First-principles data

tetragonal NiPd3 (space group I4/mmm, no. 139) / r2SCAN meta-GGA / mean atomic volume: 14.0 Å³/atom